[DFT-HSE06] KCrVOS2 in Imma: calculated least direct gap = 1.55 eV
[DFT-r2SCAN] Mg3N2 in R-3c: calculated least direct gap = 1.82 eV [measured: Mg3N2 (anti-bixbyite, Ia-3): band gap = 2.8 eV]
[r²SCAN+U] Cu3Mg2AlO8 in P4332: calculated least direct gap = 1.32 eV
[DFT-HSE06] tetragonal sodium thioantimonate in P-421c: calculated least direct gap = 3.17 eV, density = 2.80 g/cm³, energy above competing phases = -10 meV/atom
[DFT-r2SCAN] FrWCl7 in P212121: calculated least direct gap = 0.59 eV
[DFT-HSE06] potassium aurate in Cmce: calculated least direct gap = 3.42 eV
[r²SCAN+rVV10] In5AsP4 in P21: calculated least direct gap = 0.94 eV
[DFT-HSE06] LiCuBeSiO4 in I-4: calculated least direct gap = 4.06 eV
[B3LYP] MgTa2N4 in Fd-3m: calculated least direct gap = 1.65 eV, calculated band gap with spin-orbit coupling = 1.62 eV, density = 8.50 g/cm³, energy above competing phases = 50 meV/atom
[DFT-r2SCAN] Sr2WO4S in P-1: calculated least direct gap = 2.34 eV
[r²SCANh] Na2HfS3 in C2/c: calculated least direct gap = 3.33 eV, density = 4.29 g/cm³, energy above competing phases = -193 meV/atom
[r²SCAN+U] Mn5O8 in R-3: calculated least direct gap = 0.73 eV